Computed values

crystal	symmetry	method	mean distance from the Co site to its first shell of neighbours [Å]
monoclinic Co2 S2 Se1 Sn1	C2/m	r²SCAN	2.277
monoclinic Bi2 Co2 In1	P21/m	GGA-PBEsol	2.717